* Cu7Ag (Fm-3m), dilute Al solute: r2SCAN meta-GGA (remark: it replaces Ag; with a chemical potential of 0.0 eV for the replaced atom) solution energy referenced to the solute's elemental chemical potential -1.28 eV
* Ti2CN (P4/mmm), dilute Si solute: r2SCAN meta-GGA (remark: it replaces Ti; with a chemical potential of -2.06 eV for the replaced atom) solution energy referenced to the solute's elemental chemical potential 2.00 eV
* ScHf4N5 (I4/m), dilute Te solute: r2SCAN meta-GGA (remark: it replaces N; with a chemical potential of -3.46 eV for the replaced atom) solution energy referenced to the solute's elemental chemical potential 6.04 eV
* Cr2AlC MAX phase (P63/mmc), dilute Te solute: r2SCAN meta-GGA (remark: it replaces Al; with a chemical potential of -0.51 eV for the replaced atom) solution energy referenced to the solute's elemental chemical potential 1.52 eV
* Bi (C2/m), dilute Cu solute: r2SCAN+rVV10 (remark: it replaces Bi) solution energy referenced to the solute's elemental chemical potential 1.00 eV, volume change ΔV -12.4 Å³ per solute atom
* Ru5Si3 (Pbam), dilute Se solute: r2SCAN meta-GGA (remark: it replaces Si; with a chemical potential of -1.32 eV for the replaced atom) solution energy referenced to the solute's elemental chemical potential 0.40 eV
* L12 Fe3Ga (Pm-3m), dilute Al solute: r2SCAN meta-GGA (remark: it replaces Ga; with a chemical potential of -0.46 eV for the replaced atom) solution energy referenced to the solute's elemental chemical potential -0.64 eV
* η2-CuAl (C2/m), dilute Mn solute: r2SCAN meta-GGA (remark: it replaces Cu; with a chemical potential of -0.32 eV for the replaced atom) solution energy referenced to the solute's elemental chemical potential 0.06 eV